Simulation summary

* clean rutile TiO2(110) slab, ordered monolayer of the amine C4H11N (R-NH2 → RNH2*, R = butyl): r2SCAN+rVV10 on rev-vdW-DF2 geometries (remark: not checked against measurements; sensitive to the slab's thickness; a small difference, which magnifies errors) differential reaction energy per molecule from 2.61 to 3.49 molecules/nm² (negative = favorable) -1.1 eV
* pristine Rh(111), ordered monolayer of the phosphonic acid C11H26NO3P (R-PO(OH)2 → RPO3H* + ½ H2, R = 11-aminoundecyl): r2SCAN+rVV10 on rev-vdW-DF2 geometries (remark: not checked against measurements; a small difference, which magnifies errors) differential reaction energy per molecule from 3.22 to 4.02 molecules/nm² (negative = favorable) -3.3 eV, differential reaction energy per molecule from 4.02 to 4.60 molecules/nm² (negative = favorable) -2.1 eV
* pristine Ru(10-10), ordered monolayer of the carboxylic acid C5H10O2 (R-COOH → RCOO* + ½ H2, R = butyl): r2SCAN+rVV10 on rev-vdW-DF2 geometries (remark: not checked against measurements; a small difference, which magnifies errors) differential reaction energy per molecule from 3.49 to 4.36 molecules/nm² (negative = favorable) -2.3 eV
* bare Co(0001), ordered monolayer of the phosphonic acid C6H6F9O3P (R-PO(OH)2 → RPO3H* + ½ H2, R = 1H,1H,2H,2H-perfluorohexyl): r2SCAN+rVV10 on rev-vdW-DF2 geometries (remark: not checked against measurements; a small difference, which magnifies errors) differential reaction energy per molecule from 2.72 to 3.17 molecules/nm² (negative = favorable) -2.9 eV, differential reaction energy per molecule from 3.17 to 3.81 molecules/nm² (negative = favorable) -3.5 eV
* (-111) face of bare monoclinic ZrO2, ordered monolayer of the carboxylic acid C12H24O2 (R-COOH → RCOO* + H*, R = undecyl, H* on a surface anion): r2SCAN+rVV10 on rev-vdW-DF2 geometries (remark: not checked against measurements; a small difference, which magnifies errors) differential reaction energy per molecule from 2.25 to 4.51 molecules/nm² (negative = favorable) -2.6 eV
* hydroxylated α-Al2O3(0001), with 15.3 bridging OH per nm², ordered monolayer of the aminosilane C10H12F5NSi (O-H* + R-SiMe2(NMe2) → O-SiMe2R* + HNMe2, R = pentafluorophenyl): BEEF-vdW on rev-vdW-DF2 geometries (remark: not checked against measurements; a small difference, which magnifies errors; at one density or more, includes a rearrangement of the surface) differential reaction energy per molecule from 2.56 to 3.41 molecules/nm² (negative = favorable) 5.9 eV
* adsorbate-free wurtzite-structure ZnO(10-10), ordered monolayer of the amine C10H6F17N (R-NH2 → RNH2*, R = 1H,1H,2H,2H-perfluorodecyl): BEEF-vdW on rev-vdW-DF2 geometries (remark: not checked against measurements; a small difference, which magnifies errors) differential reaction energy per molecule from 1.99 to 2.39 molecules/nm² (negative = favorable) -2.0 eV, differential reaction energy per molecule from 2.39 to 2.98 molecules/nm² (negative = favorable) -2.4 eV
* bare (110) surface of RuAl, ordered monolayer of the amine C12H27N (R-NH2 → RNH2*, R = dodecyl): BEEF-vdW on rev-vdW-DF2 geometries (remark: not checked against measurements; r2SCAN+rVV10's magnetism here may be an artefact; a small difference, which magnifies errors) differential reaction energy per molecule from 3.19 to 3.99 molecules/nm² (negative = favorable) -0.8 eV, differential reaction energy per molecule from 3.99 to 5.32 molecules/nm² (negative = favorable) -1.0 eV
* pristine Al(111), ordered monolayer of the carboxylic acid C13H10O2 (R-COOH → RCOO* + ½ H2, R = biphenyl-4-yl): optB88-vdW on rev-vdW-DF2 geometries (remark: not checked against measurements; a thicker slab binds a little more weakly; a small difference, which magnifies errors) differential reaction energy per molecule from 3.63 to 4.15 molecules/nm² (negative = favorable) -3.1 eV, differential reaction energy per molecule from 4.15 to 4.84 molecules/nm² (negative = favorable) -3.3 eV
* pristine Ni(111), ordered monolayer of the sulfonic acid C12H26O3S (R-SO3H → RSO3* + ½ H2, R = dodecyl): rev-vdW-DF2 (remark: not checked against measurements; a small difference, which magnifies errors) differential reaction energy per molecule from 3.21 to 3.85 molecules/nm² (negative = favorable) -1.5 eV, differential reaction energy per molecule from 3.85 to 4.81 molecules/nm² (negative = favorable) -2.4 eV
* bare (10-10) surface of GaN, ordered monolayer of the carboxylic acid C8H8O2 (R-COOH → RCOO* + H*, R = benzyl, H* on a surface anion): optB88-vdW on rev-vdW-DF2 geometries (remark: not checked against measurements; a small difference, which magnifies errors) differential reaction energy per molecule from 2.43 to 3.04 molecules/nm² (negative = favorable) -4.0 eV, differential reaction energy per molecule from 3.04 to 4.06 molecules/nm² (negative = favorable) -2.7 eV
* Si(111), with one OH on each top Si atom, ordered monolayer of the aminosilane C16H37NSi (O-H* + R-SiMe2(NMe2) → O-SiMe2R* + HNMe2, R = dodecyl): optB88-vdW on rev-vdW-DF2 geometries (remark: not checked against measurements; a small difference, which magnifies errors; at one density or more, includes a rearrangement of the surface) differential reaction energy per molecule from 2.61 to 3.13 molecules/nm² (negative = favorable) -0.3 eV
* bare (110) surface of RuO2, ordered monolayer of the amine C12H27N (R-NH2 → RNH2*, R = dodecyl): r2SCAN+rVV10 on rev-vdW-DF2 geometries (remark: not checked against measurements; r2SCAN+rVV10's magnetism here may be an artefact; a small difference, which magnifies errors; at one density or more, not every molecule is bonded to the surface; at one density or more, without spin, though the layer may be magnetic) differential reaction energy per molecule from 3.40 to 5.10 molecules/nm² (negative = favorable) -1.0 eV
* bare (100) surface of ZrN, ordered monolayer of the thiol C12H26S (R-SH → RS* + ½ H2, R = dodecyl): optB88-vdW on rev-vdW-DF2 geometries (remark: not checked against measurements; a small difference, which magnifies errors) differential reaction energy per molecule from 3.18 to 3.82 molecules/nm² (negative = favorable) -3.7 eV, differential reaction energy per molecule from 3.82 to 4.77 molecules/nm² (negative = favorable) -2.9 eV
* pristine Re(0001), ordered monolayer of the thiol C12H26S (R-SH → RS* + ½ H2, R = dodecyl): rev-vdW-DF2 (remark: not checked against measurements; a small difference, which magnifies errors) differential reaction energy per molecule from 3.81 to 4.36 molecules/nm² (negative = favorable) -2.6 eV, differential reaction energy per molecule from 4.36 to 5.08 molecules/nm² (negative = favorable) -1.6 eV
* bare tetragonal SrTiO3(001), SrO-ended, ordered monolayer of the carboxylic acid C7H6O2 (R-COOH → RCOO* + H*, R = phenyl, H* on a surface anion): rev-vdW-DF2 (remark: not checked against measurements; a small difference, which magnifies errors) differential reaction energy per molecule from 2.20 to 3.30 molecules/nm² (negative = favorable) -2.1 eV, differential reaction energy per molecule from 3.30 to 4.95 molecules/nm² (negative = favorable) -1.8 eV
* bare rutile SnO2(110), ordered monolayer of the alcohol C18H38O (R-OH → RO* + H*, R = octadecyl, H* on a surface anion): BEEF-vdW on rev-vdW-DF2 geometries (remark: not checked against measurements; sensitive to the slab's thickness; a small difference, which magnifies errors) differential reaction energy per molecule from 2.33 to 3.11 molecules/nm² (negative = favorable) -1.7 eV
* clean rutile GeO2(110) slab, ordered monolayer of the thiol C6H6S (R-SH → RS* + H*, R = phenyl, H* on a surface anion): optB88-vdW on rev-vdW-DF2 geometries (remark: not checked against measurements; sensitive to the slab's thickness; a small difference, which magnifies errors; at one density or more, not every molecule is bonded to the surface; at one density or more, protons moved, so the layer isn't quite the equation's product) differential reaction energy per molecule from 3.74 to 4.20 molecules/nm² (negative = favorable) -1.6 eV
* pristine Mo(110), ordered monolayer of C6H6O (R-OH → RO* + ½ H2, R = phenyl): rev-vdW-DF2 (remark: not checked against measurements; a small difference, which magnifies errors; at one density or more, a ring has leant over, and binds through its carbons) differential reaction energy per molecule from 3.58 to 4.09 molecules/nm² (negative = favorable) -3.1 eV, differential reaction energy per molecule from 4.09 to 4.77 molecules/nm² (negative = favorable) -1.2 eV
* bare (100) surface of TiC, ordered monolayer of the carboxylic acid C13H26O2 (R-COOH → RCOO* + ½ H2, R = dodecyl): BEEF-vdW on rev-vdW-DF2 geometries (remark: not checked against measurements; a small difference, which magnifies errors) differential reaction energy per molecule from 3.57 to 4.29 molecules/nm² (negative = favorable) -1.7 eV, differential reaction energy per molecule from 4.29 to 5.36 molecules/nm² (negative = favorable) 0.0 eV
* pristine Ag(111), ordered monolayer of the amine C12H27N (R-NH2 → RNH2*, R = dodecyl): BEEF-vdW on rev-vdW-DF2 geometries (remark: not checked against measurements; a small difference, which magnifies errors; at one density or more, not every molecule is bonded to the surface) differential reaction energy per molecule from 4.63 to 5.56 molecules/nm² (negative = favorable) -1.6 eV
* bare (100) surface of MgO, ordered monolayer of the phosphonic acid C4H11O3P (R-PO(OH)2 → RPO3H* + H*, R = butyl, H* on a surface anion): rev-vdW-DF2 (remark: not checked against measurements; a small difference, which magnifies errors) differential reaction energy per molecule from 3.25 to 3.79 molecules/nm² (negative = favorable) -1.8 eV
* bare Au(111), ordered monolayer of the sulfonic acid C8H18O3S (R-SO3H → RSO3* + ½ H2, R = octyl): BEEF-vdW on rev-vdW-DF2 geometries (remark: not checked against measurements; without the herringbone reconstruction; a small difference, which magnifies errors) differential reaction energy per molecule from 3.43 to 3.92 molecules/nm² (negative = favorable) -0.2 eV, differential reaction energy per molecule from 3.92 to 4.58 molecules/nm² (negative = favorable) -0.4 eV
* pristine Nb(110), ordered monolayer of the thiol C6H6S (R-SH → RS* + ½ H2, R = phenyl): r2SCAN+rVV10 on rev-vdW-DF2 geometries (remark: not checked against measurements; a small difference, which magnifies errors) differential reaction energy per molecule from 4.34 to 5.21 molecules/nm² (negative = favorable) -1.9 eV
* bare (100) surface of TiN, ordered monolayer of the sulfonic acid C6H6O3S (R-SO3H → RSO3* + ½ H2, R = phenyl): optB88-vdW on rev-vdW-DF2 geometries (remark: not checked against measurements; a small difference, which magnifies errors) differential reaction energy per molecule from 3.20 to 3.74 molecules/nm² (negative = favorable) -2.2 eV, differential reaction energy per molecule from 3.74 to 4.48 molecules/nm² (negative = favorable) -2.4 eV
* bare (110) surface of NiAl, ordered monolayer of the sulfonic acid C6H6O3S (R-SO3H → RSO3* + ½ H2, R = phenyl): BEEF-vdW on rev-vdW-DF2 geometries (remark: not checked against measurements; a small difference, which magnifies errors) differential reaction energy per molecule from 3.46 to 4.33 molecules/nm² (negative = favorable) -0.3 eV
* bare AlN(10-10), ordered monolayer of the amine C10H6F17N (R-NH2 → RNH2*, R = 1H,1H,2H,2H-perfluorodecyl): BEEF-vdW on rev-vdW-DF2 geometries (remark: not checked against measurements; a small difference, which magnifies errors; at one density or more, protons moved, so the layer isn't quite the equation's product) differential reaction energy per molecule from 2.16 to 2.59 molecules/nm² (negative = favorable) -3.7 eV, differential reaction energy per molecule from 2.59 to 3.24 molecules/nm² (negative = favorable) -3.2 eV
* pristine Pt(111), ordered monolayer of the phosphonic acid C12H24F3O3P (R-PO(OH)2 → RPO3H* + ½ H2, R = 12,12,12-trifluorododecyl): optB88-vdW on rev-vdW-DF2 geometries (remark: not checked against measurements; a small difference, which magnifies errors; at one density or more, includes a rearrangement of the surface) differential reaction energy per molecule from 4.28 to 5.00 molecules/nm² (negative = favorable) -2.1 eV
* pristine Ti(0001), ordered monolayer of the carboxylic acid C11H5F17O2 (R-COOH → RCOO* + ½ H2, R = 1H,1H,2H,2H-perfluorodecyl): optB88-vdW on rev-vdW-DF2 geometries (remark: not checked against measurements; r2SCAN+rVV10's magnetism here may be an artefact; a small difference, which magnifies errors; at one density or more, a carboxylate has bent over, and binds through its carbon too; at one density or more, without spin, though the layer may be magnetic) differential reaction energy per molecule from 2.25 to 2.69 molecules/nm² (negative = favorable) -6.6 eV, differential reaction energy per molecule from 2.69 to 3.37 molecules/nm² (negative = favorable) -5.9 eV
* bare monoclinic HfO2(001), ordered monolayer of the thiol C6HF5S (R-SH → RS* + H*, R = pentafluorophenyl, H* on a surface anion): BEEF-vdW on rev-vdW-DF2 geometries (remark: not checked against measurements; the surface may rebuild to a lower form; a small difference, which magnifies errors; at one density or more, includes a rearrangement of the surface) differential reaction energy per molecule from 2.53 to 3.79 molecules/nm² (negative = favorable) -0.4 eV
* bare Ir(111), ordered monolayer of the phosphonic acid C12H11O3P (R-PO(OH)2 → RPO3H* + ½ H2, R = biphenyl-4-yl): BEEF-vdW on rev-vdW-DF2 geometries (remark: not checked against measurements; a thicker slab probably binds a little more strongly; a small difference, which magnifies errors) differential reaction energy per molecule from 3.93 to 4.49 molecules/nm² (negative = favorable) 1.7 eV, differential reaction energy per molecule from 4.49 to 5.24 molecules/nm² (negative = favorable) 1.5 eV
* bare Ta(110), ordered monolayer of the phosphonic acid C11H25O3P (R-PO(OH)2 → RPO3H* + ½ H2, R = undecyl): BEEF-vdW on rev-vdW-DF2 geometries (remark: not checked against measurements; a small difference, which magnifies errors) differential reaction energy per molecule from 3.72 to 4.35 molecules/nm² (negative = favorable) -4.1 eV, differential reaction energy per molecule from 4.35 to 5.21 molecules/nm² (negative = favorable) -1.0 eV